Computed values

Q: What does hybrid DFT (HSE06) give for a 2D sheet of MgI$_{2}$ (two layers, parallel, I over a deeper I)?
A: The calculated band gap is 4.55 eV.

Q: What does hybrid DFT (HSE06) give for LiMgAs (space group No. 129)?
A: The calculated band gap is 0.00 eV.

Q: What does HSE06@PBE give for AlGaN$_{2}$ (space group No. 156) (4 + 4 superlattice)?
A: The calculated band gap is 3.54 eV.

Task: estimate the hybrid DFT (HSE06) result for GeZrO$_{4}$ (space group No. 7).
Answer: calculated band gap 5.20 eV

Task: estimate the HSE06@PBE result for MgCdZn$_{2}$S$_{3}$Te (space group No. 25) (3 + 3 superlattice) (remark: doubtful: differences from other cells or methods may come from unequal k-meshes, smearings or other settings).
Answer: calculated band gap 1.25 eV

Q: What does B3PW91 give for Ge4SSeTe2 (space group Pm)?
A: The calculated band gap is 1.25 eV.

Task: estimate the PBE+D3(BJ) result for a 2D sheet of InS (two layers, turned 180°, S over S).
Answer: calculated band gap 1.55 eV

Task: estimate the GW (G0W0@PBE) result for cubic perovskite CsHgF$_{3}$.
Answer: calculated band gap 2.31 eV